derived from r²SCAN and from the RPA on formation and cohesion (on r²SCAN's orbitals) predicts that BiO₄Sc [P2/c, monoclinic] has a disagreement between the RPA's formation energy and the functional's of 0.013 eV per atom. r²SCAN predicts that TaV5C3 [C2/m] has a volume of 12 Å³/atom.